Computed values

We ran r2SCAN meta-GGA on interstitial B (Bᵢ) in alpha-quartz SiO₂ (P3₂21, No. 154) (C1 geometry, q = +1) (remark: the structure may be metastable in r2SCAN) and found that its mean distance from B to 2 O neighbours (for the defect's B) is 1.308 Å and its net spin moment is 0 μB.